* Rh/Pt(111) (single adatom, B step, triangular microfacet): DFT (PBEsol) (remark: functionals disagree on its spin) shortest distance to an Pt atom at the bottom of the step 2.53 Å, Bader partial charge at the base of the step 0.19 e, size of the Hirshfeld local spin moment at the step foot 0.00 Bohr magnetons